When Pb6CdTe7 (space group #139) is calculated with AM05, the calculated widest gap near the Fermi level is 0.424 eV and the calculated gap between filled and empty levels is 0.424 eV.

We ran r2SCAN+rVV10 on fluorine at the oxygen position (site 2 of 2) in sodium ferrite (NaFeO2) (space group #7) (1/16 substitution) and found that its calculated gap between filled and empty levels is 1.010 eV.

When a neutral indium antisite on the gallium site (site 5 of 5) in In3Ga5P8 (space group #8) (supercell size: 48 atoms) is calculated with r²SCAN, the mean outward shift of the defect site's first shell of neighbours is 0.142 Å and the largest shift of a host atom is 0.160 Å.

We ran BEEF-vdW on the (100) surface of CoPt5 (space group Cmmm) (7.7 Å film) and found that its work function is 5.6 eV.

When the (111) surface of L12 TaRh3 (space group Pm-3m) (4.4 Å film) is calculated with GGA-PBEsol, the work function is 5.0 eV.

We ran HSE on Ag4Al3GaTe8 (space group Cm) (remark: doubtful: it includes the strain energy of another functional's geometry) and found that its formation energy is -0.4 eV per atom.

When Y4RhNi(001) surface (space group #15) (10.1 Å thick) is calculated with r²SCAN, the work function is 2.9 eV.

We ran LDA+U on the (001) surface of InCrO3 (space group Pnma) (10.3 Å film) (remark: not the ground state) and found that its electron affinity is 4.7 eV.